Calculated properties

Within DFT (PBE), Cs2As2N (space group Fmmm, no. 69) is found to have a formation energy of -0.15 eV/atom.
Within r²SCAN+rVV10, Li6Ca5In4Cl20 (space group P-3, no. 147) is found to have a formation energy of -2.12 eV/atom.
Pd2HgCd (space group I4/mmm) was studied in r2SCAN meta-GGA, where its formation energy equals -0.36 eV/atom.
InAlP2Se8 (space group P222) was studied in optB86b-vdW, where its formation energy equals -0.23 eV/atom.
Within r²SCAN+rVV10, CsBi5Te8 (space group C2/m) is found to have a formation energy of -0.39 eV/atom.
NaBr2Cl (space group P4/mmm, no. 123) was studied in r²SCAN+rVV10, where its formation energy equals -0.96 eV/atom.
Within r²SCAN+rVV10, Li2Si5O11 (space group C2, no. 5) is found to have a formation energy of -2.92 eV/atom.
rhombohedral LaAlO3 (space group R-3c) was studied in HSE06 hybrid DFT, where its formation energy equals -3.44 eV/atom. In experiments on it, the formation enthalpy is -3588 kJ/mol for La2Al2O6 (298 K).
VGa4 (space group Im-3m, no. 229) was studied in DFT (PBEsol), where its formation energy equals -0.06 eV/atom.
Within r2SCAN meta-GGA, HfPdSb (space group Pnma, no. 62) is found to have a formation energy of -0.62 eV/atom.
NaTaNbSe4 (space group P3m1, no. 156) was studied in optB86b-vdW, where its formation energy equals -0.92 eV/atom.
NaSnCl3 (space group R3c) was studied in r2SCAN meta-GGA, where its formation energy equals -1.52 eV/atom.